Calculated properties

Mg$_{6}$S$_{2}$Se$_{3}$Te [P3m1]; DFT (r2SCAN); theoretical direct band gap: 1.976 eV
AlBP$_{2}$ [P-4m2]; HSEsol; theoretical direct band gap: 1.455 eV